Computed values

Sb substituting for Sn in Pb3SnSe2Te2 (P4mm) (1 in 4) was studied in r2SCAN+rVV10, where its calculated energy gap between occupied and unoccupied states equals 0.000 eV.